First-principles data

With EAM (force field), we obtain for Co2 Fe1 Pt1 (Pmm2) a minimum optical phonon frequency ω_min at the Γ point (imaginary modes negative) of 97.14 1/cm.

With PBEsol, we obtain for Ga3 P1 Sb2 (Imm2) (biaxial ε∥ = -1.2%, (010) plane) a minimum optical phonon frequency ω_min at the Γ point (imaginary modes negative) of 53.24 1/cm.

Calculations on InAlP2 (P3m1) with PBE yield a minimum optical phonon frequency ω_min at the Γ point (imaginary modes negative) of 75.40 1/cm and a mean high-frequency relative permittivity of 9.253.

With PET-OMAD-S (machine-learned potential), we obtain for a sheet of ScSb3SeTe5 a minimum optical phonon frequency ω_min at the Γ point (imaginary modes negative) of 42.87 1/cm.

With PBE+U, we obtain for K2TaSbO6 (Fm-3m) a minimum optical phonon frequency ω_min at the Γ point (imaginary modes negative) of 120.9 1/cm.

Calculations on MnCu7Bi4 (Amm2) with SevenNet-l3i5 (machine-learned potential) (remark: doubtful: it relaxed to a cell whose proportions differ from the given one's by over 8%) yield a minimum optical phonon frequency ω_min at the Γ point (imaginary modes negative) of 38.99 1/cm.

Calculations on Ga1 In1 P1 Sb1 (Pmm2) (under biaxial strain of +2% in the (001) plane, other dimensions fixed) with PBEsol yield a minimum optical phonon frequency ω_min at the Γ point (imaginary modes negative) of 57.27 1/cm.

With LDA, we obtain for B2 N1 P1 (R3m) a minimum optical phonon frequency ω_min at the Γ point (imaginary modes negative) of 293.5 1/cm.

With MACE-MPA-0 (machine-learned potential), we obtain for Ge4 S1 Se1 Te2 (C2/m) a minimum optical phonon frequency ω_min at the Γ point (imaginary modes negative) of -80.48 1/cm.

With LDA, we obtain for rutile SnO2 (P42/mnm) a minimum optical phonon frequency ω_min at the Γ point (imaginary modes negative) of 57.96 1/cm.

With PBEsol, we obtain for ordered Ge₀.₅Si₂.₅N₄ (Pm) (biaxial ε∥ = -3.6%, (100) plane) a minimum optical phonon frequency ω_min at the Γ point (imaginary modes negative) of 141.6 1/cm, a mean high-frequency relative permittivity of 4.404 and a direction-averaged n(0) of 2.099.

With PBE, we obtain for a two-dimensional structure of Hf1 O1 Se1 a minimum optical phonon frequency ω_min at the Γ point (imaginary modes negative) of 125.4 1/cm.